Calculated properties

* HfNi4Hg (space group F-43m): r²SCAN+rVV10 mean atomic volume 13.0 Å³ per atom
* RuIr (space group P-3m1), -3% biaxial strain in the (0001) plane: vdW-DF mean atomic volume 14.1 Å³ per atom
* Ta4Ir5P5 (space group I-4), at p = 4 GPa: r²SCAN mean atomic volume 17.5 Å³ per atom
* Ta2PdPtGe2 (space group Pmc21): GGA-PBEsol mean atomic volume 15.6 Å³ per atom